* ScNbPt2Sn2 (Pmn21, orthorhombic), (100) slab, t_film = 4.4 Å: PBEsol (remark: doubtful: the gap is so narrow that the bands may be crossed or inverted) calculated electronic band gap 0.1 eV
* BaHfS3 (Pnma, orthorhombic): r2SCAN calculated electronic band gap 1.6 eV
* CdInSbSe (R3m, rhombohedral): TASK calculated electronic band gap 0.7 eV
* SiGe (P21/m), (010) surface, 7.8 Å film, hydrogen-capped: HISS calculated electronic band gap 2.1 eV [experiment: Si0.5Ge0.5 (alloy, amorphous): optical gap = 1.43 eV (film, hydrogenated a-Si,Ge:H, about 50 at.% Ge, magnetron sputtered, Tauc plot)]
* MgCdSSe (Pmn21, orthorhombic), (100) slab, t_film = 10.4 Å: MGGAC calculated electronic band gap 3.2 eV
* Ag2Al (P4/nmm), (100) surface, 5.7 Å film: WC calculated electronic band gap 0.0 eV
* ZrNbAlC (P-6m2, hexagonal), (11-20) slab, t_film = 4.8 Å: SOGGA calculated electronic band gap 0.0 eV
* Sn2Ge2S3Se5 (Pm, monoclinic), two-dimensional structure, layer number N = 1: rVV10 calculated electronic band gap 0.3 eV